Calculated properties

Task: estimate the r2SCAN result for cubic lanthanum orthoferrite [Pm-3m].
Answer: D_calc 6.872 g/cm^3, average distance from each atom to its closest neighbor 2.104 Å, lattice parameter along the a axis 3.885 Å and mean distance d_avg of the 6 nearest atoms from the Fe site 1.943 Å
When LaFeO3 (perovskite, Pnma) is measured, the density is 6.631 g/cm³ (from unit-cell volume).

Task: estimate the r2SCAN result for monoclinic HfZrCo2B6 [C2/m].
Answer: D_calc 8.162 g/cm^3, average distance from each atom to its closest neighbor 1.962 Å, lattice parameter along the a axis 17.83 Å, lattice parameter b 3.321 Å, cell length c 6.219 Å and conventional unit-cell parameter β 90.00 °